Computed values

compound; symmetry; case; theory; remark; result
CeCuSe2; P2_1/c, no. 14; -; r²SCAN; the magnetic order is undecided; net magnetic moment 0.25 μB per atom
LiI; Fm-3m, no. 225; -; AFQMC on cohesion (against r2SCAN); -; correction by AFQMC to the cohesive energy 0.16 eV per atom
TiMn3RuP4; P21/m; -; r2SCAN+rVV10; -; "density 5.82 g/cm³; energy above competing phases 83 meV/atom; cohesive energy 4.73 eV/atom; states at Fermi level 0.38 per eV per atom"
ScVCoB6; Pmma; -; r2SCAN, Reuss's bound at 300 K; -; Reuss bulk modulus at 300 K by r2SCAN 240.4 GPa
full-Heusler Ba2AuSb; -; -; r2SCAN+rVV10; -; "density 7.15 g/cm³; energy above competing phases 13 meV/atom; cohesive energy 3.87 eV/atom"
ZrTi2; P6/mmm, no. 191; -; r²SCAN; -; "largest atomic moment 0.77 μB; magnetisation 0.00 T; size of the spin polarisation at Fermi level 0.00 %; lead of parallel spins over the best other order -16.1 meV per magnetic atom"
Heusler Ni2FeGa; -; -; r²SCAN; -; volume 11.6 Å³ per atom
BiOF; I-4; -; r²SCAN; -; formation energy -1.82 eV per atom
HgWI6; P-1, no. 2; nonmagnetic calculation; r2SCAN+rVV10; -; formation energy -0.18 eV per atom
HfZn3; Cmcm, no. 63; -; r²SCAN; -; formation energy -0.23 eV per atom
LiCuAl2Te4; I-4, no. 82; -; r2SCAN+rVV10; -; volume 28.1 Å³ per atom
Nb2V4CrMnSiB4; P4/mcc, no. 124; -; r²SCAN; -; formation energy -0.67 eV per atom
BaGa2TiO6; C2/m, no. 12; -; r²SCAN; -; formation energy -2.72 eV per atom
KNa2Sc2TiSe6; P-1, no. 2; -; r²SCAN; -; calculated band gap 0.00 eV
Ti4VMoC3N3; P6_3mc, no. 186; -; r²SCAN; -; calculated band gap 0.00 eV
SnNb2O5; P2_1/c, no. 14; -; r2SCAN+rVV10; -; "density 5.80 g/cm³; energy above competing phases 56 meV/atom; cohesive energy 6.42 eV/atom; states at Fermi level 0.17 per eV per atom"